Calculated properties

We ran r2SCAN on HfZr₃Sb₂P₂ (11-20) (P3m1) (5.7 Å thick film) and found that its surface energy σ is 1.55 J/m^2. When Sc₃NiAl₃Si₂ (10-10) (P-62m) (17.0 Å thick film) is calculated with PBEsol, the surface energy σ is 1.55 J/m^2. We ran HSE06 on PbMn₂O₆ (11-20) (P-31m) (4.9 Å thick film) (remark: not the ground state; doubtful: it includes the strain energy of another functional's geometry) and found that its surface energy σ is 1.36 J/m^2. When SrMg₂Y (110) (P4/mmm) (5.6 Å thick film) is calculated with optB88-vdW (remark: doubtful: it includes the strain energy of another functional's geometry), the surface energy σ is 0.81 J/m^2. We ran r2SCAN on FePt₂Ni₂ (11-20) (R3m) (8.0 Å thick film) and found that its surface energy σ is 2.13 J/m^2. When TiSiO₄ (001) (P-42₁m) (11.4 Å thick film) is calculated with revTPSS (remark: doubtful: it includes the strain energy of another functional's geometry), the surface energy σ is 2.22 J/m^2. We ran r2SCAN on VNiGa (11-20) (P-6m2) (4.1 Å thick film) and found that its surface energy σ is 1.94 J/m^2. When ZnHfN₂ (11-20) (P3m1) (8.1 Å thick film) is calculated with PBEsol, the surface energy σ is 1.70 J/m^2. We ran PET-MAD-S 1.6 (machine-learned potential) on Ca₃N₂ (11-20) (P-3m1) (11.5 Å thick film) and found that its surface energy σ is 1.16 J/m^2. When AgBi₂Se₃Cl (010) (P2₁/m) (8.2 Å thick film) is calculated with HISS (remark: doubtful: it includes the strain energy of another functional's geometry), the surface energy σ is 0.29 J/m^2. We ran r2SCAN+D3(BJ)-ATM on YCuIn (10-10) (P-62m) (19.3 Å thick film) and found that its surface energy σ is 1.63 J/m^2. When the (010) surface of Sc3AsSe2 (C2/m) (17.2 Å film) is calculated with PET-MAD-S 1.6 (machine-learned potential), the surface energy σ is 1.30 J/m^2. When RuRhCo (110) (I4mm) (9.3 Å thick film) is calculated with PBEsol (remark: doubtful), the surface energy σ is 3.02 J/m^2. When YGaGe (11-20) (P3m1) (10.3 Å thick film) is calculated with LDA (remark: doubtful: it includes the strain energy of another functional's geometry), the surface energy σ is 1.25 J/m^2. When the (11-20) surface of Fe5Co (P-3m1) (5.9 Å film) is calculated with MACE-MPA-0 (machine-learned potential), the surface energy σ is 2.48 J/m^2. We ran PBEsol on Ru₃Rh₂CoAl₆ (001) (Immm) (6.3 Å thick film) and found that its surface energy σ is 2.46 J/m^2. We ran r2SCAN on the (101) surface of La4RhPd (P4/mcc) (9.5 Å film) and found that its surface energy σ is 0.74 J/m^2. We ran HISS on FrRuF₆ (11-20) (R-3m) (4.1 Å thick film) (remark: doubtful: it includes the strain energy of another functional's geometry) and found that its surface energy σ is 0.08 J/m^2. We ran r2SCAN+D3(BJ)-ATM on In₃NP₂ (100) (Imm2) (7.9 Å thick film) and found that its surface energy σ is 0.86 J/m^2. When Li₂WO₄-IV (100) (C2/c) (9.8 Å thick film) is calculated with r2SCAN+D3(BJ), the surface energy σ is 0.61 J/m^2. When the (010) surface of La2GaAl5 (Amm2) (9.9 Å film) is calculated with r2SCAN, the surface energy σ is 1.20 J/m^2. When the (10-10) surface of La3Rh2In3 (P-62m) (19.8 Å film) is calculated with r2SCAN+SOC (remark: doubtful: it includes the strain energy of another functional's geometry), the surface energy σ is 0.99 J/m^2. We ran MACE-MPA-0 (machine-learned potential) on Ba₂CoB₂O₆ (100) (C2/m) (8.3 Å thick film) (remark: not the ground state) and found that its surface energy σ is 0.64 J/m^2. We ran SOGGA on the (100) surface of Mn2FeNi (I-4m2) (5.2 Å film) (remark: doubtful: it includes the strain energy of another functional's geometry) and found that its surface energy σ is 3.32 J/m^2. We ran HSE06 on the (010) surface of HfAuN (Pmmn) (10.1 Å film) (remark: doubtful: it includes the strain energy of another functional's geometry) and found that its surface energy σ is 1.50 J/m^2. We ran MEAM (force field) on Pd₃Ni₂ (001) (C2/c) (8.6 Å thick film) and found that its surface energy σ is 1.42 J/m^2. We ran r2SCAN on the (11-20) surface of Rb4SeTe (R-3m) (11.6 Å film) and found that its surface energy σ is 0.21 J/m^2. We ran PBEsol on KLi₂F₃ (100) (I4/mmm) (5.6 Å thick film) and found that its surface energy σ is 0.43 J/m^2. When Hf₃Rh₂PdGaAl₂ (010) (Amm2) (12.4 Å thick film) is calculated with r2SCAN+D3(BJ)-ATM+SOC (remark: doubtful: it includes the strain energy of another functional's geometry), the surface energy σ is 2.58 J/m^2. When B19 MoRh (100) (Pmma) (13.1 Å thick film) is calculated with HSE03 (remark: doubtful: it includes the strain energy of another functional's geometry), the surface energy σ is 2.47 J/m^2. We ran PBEsol on Ga₃AlN₂P₂ (11-20) (R3m) (8.8 Å thick film) and found that its surface energy σ is 0.56 J/m^2. We ran r2SCAN+SOC on InSnBi (11-20) (P3m1) (5.1 Å thick film) (remark: doubtful: it includes the strain energy of another functional's geometry) and found that its surface energy σ is 0.24 J/m^2.